crystal	symmetry	system	functional	remark	result	experiment
Te(001) surface	Pm-3m	9.6 Å film	DFT-PBEsol	-	density of electronic states g(E) within roughly 0.2 eV on either side of the Fermi level 0.664 states/eV per atom	-
TiSi	Cmmm	Sc substituting for Ti, 1 in 16	DFT-PBE	-	substitution energy 0.27 eV	-
ZrO2(100) surface	P4_2/nmc	5.4 Å film	DFT-PBEsol	-	electron affinity χ 2.32 eV	ZrO2 (phase not stated): electron affinity = 2.5 eV
TaNb2N3	Amm2	Hf substituting for Ta, 1 in 5	PET-OMAD-S (machine-learned potential)	-	substitution energy -0.57 eV	-
NbSnS4	P2/m	two-dimensional structure, 4 layers	DFT (LDA)	-	density of electronic states g(E) within roughly 0.2 eV on either side of the Fermi level 0.429 states/eV per atom	-
ZrSi3O8	P3	V_O^{0} (site 3 of 4), 36-atom cell, from the pure elements	DFT-PBEsol	-	formation energy E_f 5.33 eV	-
GeSiO4(001) surface	P2_1	7.1 Å film	PBE0@PBE	-	E_vac − E_VBM 9.91 eV	-
LaYAl2O6	R32	neutral O vacancy (5-fold site), 40-atom cell, from the pure elements	MACE-MPA-0 (machine-learned potential)	-	formation energy E_f 6.45 eV	-
spinel ZnFe2O4	Fd-3m	-	DFT-PBEsol	not the ground state	E_f -1.27 eV/atom	formation enthalpy = -1171.9 kJ/mol, or -1.7352 eV/atom (franklinite, 298 K)
FeCo2Si6(10-10) surface	P-3m1	6.5 Å film	DFT-PBE	doubtful	vacuum work function 4.54 eV	-
RuGa3	P4_2/mnm	V_Ga^{0} (3-fold site), 32-atom cell, Ru-rich	DFT-PBE	doubtful: it includes the strain energy of another functional's geometry	formation energy E_f 1.99 eV	-
wurtzite CuH(10-10) surface	-	12.2 Å film	DFT-PBE	-	electron affinity χ 3.88 eV	-